Calculated properties

* In$_2$O$_3$ in the amorphous phase, H atom (of a hydroxyl; nearest O at 0.976 and 2.17 Å; its O has In at 2.17 Å (which has 6 O), In at 2.37 Å (6 O), In at 2.45 Å (5 O)) at an O vacancy holding two H (charge +2; as one H on metal and a hydroxyl; the missing O was bonded to 4 In; nearest metals In at 2.0 Å, In at 2.3 Å, In at 2.4 Å, In at 3.0 Å and In at 3.7 Å): LAK on r²SCAN geometries (remark: such values missed their lab check, which had only other elements; a learned potential made the glass) ²H NMR quadrupolar coupling parameter C_Q 0.265 MHz, asymmetry parameter η of the electric field gradient tensor 0.05
* W at the Σ13 (431)[$\bar{1}$11] STGB in bcc Mo, 1.01 nm² per solute atom: GGA-PBEsol (remark: only its sign in r2SCAN was checked against measurements) change in ideal work of separation per segregant atom, Rice-Wang thermodynamic model, segregant at its most favourable site on either fracture surface (negative if embrittling) -0.01 eV
* In-Ga-Zn oxide (amorphous, 3:1:2 metal atomic ratio), O atom (neighbours Zn at 1.85 Å (which has 4 O), In at 2.05 Å (4 O), In at 2.14 Å (6 O); 3.28 Å from the defect) at an O vacancy holding one H (charge +1; as H on metal; the missing O was bonded to 2 In and 1 Ga; nearest metals In at 2.0 Å, In at 2.4 Å, Ga at 2.4 Å, Ga at 3.2 Å and Zn at 3.5 Å): HSE06 on r²SCAN geometries (remark: such values missed their lab check; a learned potential made the glass) ¹⁷O C_Q 5.32 MHz, asymmetry parameter η of the electric field gradient tensor 0.64
* dissociation of adsorbed Ru(cyclo[C(CHCH$_3$)CHCHCHCH]) into Ru* and cyclo[C(CHCH$_3$)CHCHCHCH]* on Ru(0001): harmonic transition-state theory on r²SCAN+rVV10//rev-vdW-DF2 (remark: the same calculation in rev-vdW-DF2 missed its lab check on barriers; the barrier may be too low, as DFT didn't follow the whole path) log10 of the forward rate constant in s⁻¹ at 200 °C 8.0, log10 of the forward rate constant in s⁻¹ at 300 °C 8.9, log10 of the forward rate constant in s⁻¹ at 400 °C 9.5, log10 of the reverse rate constant in s⁻¹ at 300 °C, per site at unit coverages 4.6
* carbon-doped oxide (SiCOH) with two CH3 for every three Si (amorphous Si$_{27}$C$_{18}$O$_{45}$H$_{54}$ model), one NO molecule, lowest-energy site in one cell, centered 3.09 Å from the nearest atom of the pristine glass, shortest contact O–H 2.63 Å: rev-vdW-DF2 on r²SCAN+rVV10 geometries (remark: not checked against measurements; the glass is a bond-switching model; the search can miss sites where the gas takes an electron or reacts) energy of solution from the gas phase (negative if energetically favourable) -0.29 eV
* reaction IrOBr$_3$(g) → IrBr$_3$(g) + O(g): r²SCAN-D4//ωB97X-D3(BJ) (remark: not checked against measurements) energy required to break the bond at T = 0 K 4.32 eV
* HCl-induced rupture of the Zn–O bond of Zn(OH)(H$_2$O)$_2$–OGa(OH)$_2$(H$_2$O) in aqueous medium (cluster representing an oxide of In, Ga, Zn or Sn, like IGZO or ITO), route starting with metal binding of the new group, in 1 M pre-associated etchant with 3 extra explicit solvent waters: r²SCAN-D4/SMD//B3LYP-D4 (remark: this method missed its lab check; the change with temperature is unreliable; the metal has fewer neighbors than in many solids, so may react far more easily than its film; the metal may hold too few waters; ωB97M-V's barriers on metals are below measured ones; forms with a further bridge, which can be much lower, were left out) common logarithm of the transition-state theory (TST) rate per bond per second with 1 molar pre-associated etchant at 80 °C 9.6
* the gas-phase ion-pair formation e⁻ + AlCl(OiPr) → Al(OiPr)⁺ + Cl⁻ + e⁻: ωB97M-V//ωB97X-D3(BJ) (remark: not checked against measurements) 0 K thermochemical threshold energy 7.90 eV
* gas-phase reaction Al(CH2CHCH2)(C2H5)2 → AlH(CH2CHCH2)(C2H5) + C2H4: optB88-vdW//PBE0-D3(BJ) (remark: the same calculation in ωB97M-V missed its lab check) enthalpy of reaction at 298 K 109.2 kJ/mol
* Pd2Al3 (space group P-3m1), randomly placed Pd vacancies, 6.0 per 100 lattice sites, or 15% of the Pd sites, atoms at rest, averaged over directions: LDA + Kubo-Greenwood on PBEsol geometries (remark: not checked against measurements; over 15% unsure, as the sampled cells differ) residual resistivity ρ$_0$ 26.3 uOhm cm, residual resistivity per unit defect concentration 4.4 μΩ cm per % of sites
* adlayer of atomic Si on Si/Ti-terminated C54-TiSi2(131) (axes a < b < c), 1.11 nm² of surface per periodic cell: r²SCAN+rVV10//rev-vdW-DF2 (remark: not checked against measurements) adlayer formation energy per adsorbate at 17.2/nm², with gaseous SiH$_4$ and H$_2$ as reference states -0.12 eV
* In-Ga-Zn oxide (amorphous, 1:3:2 metal atomic ratio), In atom (bonded to 5 O; 2.77 Å from the defect) at interstitial H (charge -1; as a hydroxyl; nearest metals Zn at 2.4 Å, In at 2.7 Å, Ga at 2.7 Å, Zn at 2.7 Å and In at 2.8 Å): HSE06 on r²SCAN geometries (remark: such values missed their lab check, which had only other elements; a learned potential made the glass; metals trap two of the electrons, and in HSE06 such forms are almost never as stable as charge +1; includes a lasting rearrangement of the glass) ¹¹⁵In quadrupole coupling C_Q (eQV_zz/h) 305 MHz
* melt-quenched amorphous InGaZnO$_4$ (quench rate 270 K/ps), O atom (bonded to 1 In, 1 Ga and 1 Zn; 2.75 Å from the defect) at interstitial H (charge -1; as H on metal; nearest metals Ga at 1.5 Å, Zn at 2.5 Å, In at 2.6 Å, Zn at 2.9 Å and In at 3.3 Å): LAK on r²SCAN geometries (remark: such values missed their lab check; a learned potential made the glass; usually not the lowest form at this charge) ¹⁷O C_Q -5.50 MHz
* reaction Rh(cod)* → Rh(cyclo[CH2CH2CHCHCH2CHCHCH])* + H* on Rh(211), cod: 1,5-cyclooctadiene: r²SCAN+rVV10//rev-vdW-DF2 (remark: the same calculation in rev-vdW-DF2 missed its lab check; the slab's lower magnetic state isn't used) intrinsic activation energy of the surface step, from the adsorbed reactant 0.50 eV
* 4H-SiC, O on the C site, 4H, hexagonal C site, charge state +1, 1 unpaired electron: GGA-PBEsol (remark: from a small supercell, whose images affect the defect strongly) smallest eigenvalue of the on-site force-constant matrix of O 4.3 eV/Å², middle eigenvalue of the on-site force-constant matrix of O 10.3 eV/Å², on-site force constant of O along the stiffest direction 11.1 eV/Å²
* initially bare CoSi2(111), ending in a Si-Co-Si trilayer, after adsorbing 24.6 F per nm², removal of one surface atom as CoF3(g), simulation cell with a 1.10 nm² cross-section parallel to the surface: r²SCAN+rVV10 (remark: not checked against measurements; a rebuilt layer, which a real surface needn't reach; an upper bound) lowest-energy removal cost among the sites examined, any ligands taken off the surface 7.82 eV